Calculated properties

PBE predicts that CdSiCS in P3m1 (-1.5% uniaxial strain along [0001], other dimensions held) (remark: without LO-TO splitting) has a highest optical phonon frequency at Γ of 620 cm⁻¹.